Simulation summary

r2SCAN gives Ti at the (10-12)[1-210] symmetric tilt grain boundary in hcp Ru (substituting for Ru, 1.46 solute atoms per nm²) a minimum Ti-Ru distance of 2.57 Å, a QTAIM (Bader) atomic charge of the Ti solute of 1.47 e and a GB expansion along the plane normal, referenced to the clean GB of 0.02 Å.